rhombohedral Zr$_{7}$WB$_{16}$ (R-3m, No. 166) | r²SCAN | bulk modulus B 252 GPa